{"formula": "TiSc2Mg2", "sg": "I4/mmm, tetragonal", "case": "applied [001]–[110] shear of +1.5%", "xc": "r²SCAN", "mean distance to the closest neighbouring atom [Å]": 3.034, "minimum first-shell coordination distance d_min of Ti [Å]": 3.007, "maximum first-shell Ti–neighbour separation r_max [Å]": 3.199}
{"formula": "Ti6Ga2O", "sg": "Fm-3m", "xc": "HISS+SOC", "calculated minimum direct energy gap [eV]": 0.412, "hole conductivity effective mass (directional harmonic mean) [m_e]": 1.055}